Computed values

Calculations on (NH4)2V2HCl5 (#6) with r2SCAN+rVV10 yield a theoretical bandgap energy of 2.56 eV.
With HSE06, we obtain for elpasolite Cs2NaLuCl6 (#225) a theoretical bandgap energy of 6.89 eV.
Calculations on zirconium boride (#221) with r2SCAN yield a theoretical bandgap energy of 0.00 eV.
Calculations on Ba4HgCdP4 (Cm) with DD-RSH-CAM with spin-orbit coupling yield a theoretical bandgap energy of 1.18 eV.
With HSE06, we obtain for Li6BN3 (#176) a theoretical bandgap energy of 3.81 eV.
With r2SCAN, we obtain for Cs2S (Pnma) a theoretical bandgap energy of 2.73 eV.
With r2SCAN, we obtain for Zr5Sb3Se (#193) a theoretical bandgap energy of 0.00 eV.
Calculations on niobium(III) iodide (#12) with HSE06 yield a theoretical bandgap energy of 0.99 eV.
Calculations on Bi2WO6 (Aea2) with PBE yield a theoretical bandgap energy of 2.37 eV.
Calculations on BeHF (Cmc21) with HSE06 yield a theoretical bandgap energy of 6.82 eV.
Calculations on BaMgTe2 (Pnma) with HSE06 yield a theoretical bandgap energy of 2.34 eV.
Calculations on ordered Cs0.5Rb0.5O (#20) with r2SCAN yield a theoretical bandgap energy of 2.38 eV.
Calculations on Ti5Sn2S12 (#12) with r2SCAN yield a theoretical bandgap energy of 0.46 eV.
With r2SCAN, we obtain for MgZn2-type CrBe2 a theoretical bandgap energy of 0.77 eV.
With HSE06, we obtain for K2SnTe5 (#140) a theoretical bandgap energy of 1.13 eV.
Calculations on TlNi3CoO8 (#166) with HSE06 yield a theoretical bandgap energy of 2.10 eV.